DFT results

Calculations on a surface Ge atom (bonded to O and 2 Ge, and to O of the adsorbate; 1.6 Å below the adsorbate-free surface's top heavy atom) beside reacted RuO4 (turned into HO4Ru (with H from the slab, on Ge)) on Ge(100)-2×1 surface saturated with H–Ge–Ge–OH dimers, all oriented the same way within a row (coverage 0.78 per nm²) with r2SCAN+rVV10 (remark: other products may be lower) yield a bond length Ge-O of 1.77 Å, a shortest bond length Ge-Ge of 2.43 Å, a longest bond length Ge-Ge of 2.44 Å and a bond length Ge-O (to the adsorbate) of 1.83 Å.